Simulation summary

Formula	Space group	Functional	Reflectance (λ = 450 nm) [%]	Reflectance (λ = 550 nm) [%]	Reflectance (λ = 633 nm) [%]	Reflectance (λ = 650 nm) [%]
rock-salt HoS	-	r²SCAN	52	82	89	89
Hf3ZrSb2P2	P3m1	r²SCAN	42	43	44	46
Sr2Zn4Ga	P2_1/m	r²SCAN	58	60	60	60
SrBi	C2/m	r2SCAN+rVV10	42	40	38	38
IrPtB	Fdd2	r²SCAN	50	50	53	54
Ag2InSn	P4/mmm	r²SCAN	72	71	77	78
PtGa5	I4/mcm	r²SCAN	69	65	65	65
EuCd2Sb2	P-3m1	r2SCAN+rVV10	47	45	41	40
LaMgSi	P4/nmm	r²SCAN	55	51	54	53
Mg3ZnIn2	P4/mmm	r²SCAN	83	84	78	76
Ru5Rh	Cm	r²SCAN	73	72	69	69
ZrTi3Mn2	P4/mmm	r²SCAN	53	54	54	55
ZrNb2Ru3	P4/mmm	r²SCAN	60	53	52	52
CaPdGa6	P4/mmm	r²SCAN	62	59	59	59
Mg8NiCu2	C2/m	r²SCAN	77	77	78	78
SrIrSi	Cmce	r²SCAN	36	40	47	48
Mn2WAl	P4/mmm	r²SCAN	55	57	62	63
ReIr2	Cmcm	r²SCAN	62	60	61	61
Y2Pt4AlSi3	P-4m2	r²SCAN	39	43	53	54
Ag2InSnTe4	I-42m	r2SCAN+rVV10	29	27	26	25
MgRhIrSn	F-43m	r²SCAN	45	49	49	49
LaCu2AlGe	P4/nmm	r²SCAN	47	46	49	48
Ca2PtCuAl4	Amm2	r²SCAN	52	50	51	52
Y3CSe2	Immm	r²SCAN	28	28	25	24